## an adlayer of atomic Cl on Rh(100), 1.16 nm² cell
rev-vdW-DF2 results
work function of the adsorbate-covered surface at 6.9 per nm²: 5.82 eV
mean Bader partial charge summed over each adsorbate, at 6.9 adsorbates per square nanometer: -0.36 e
work function of the adsorbate-covered surface at 7.7 per nm²: 5.75 eV
mean Bader partial charge summed over each adsorbate, at 7.7 adsorbates per square nanometer: -0.36 e
work function of the adsorbate-covered surface at 8.6 per nm²: 5.67 eV
mean Bader partial charge summed over each adsorbate, at 8.6 adsorbates per square nanometer: -0.35 e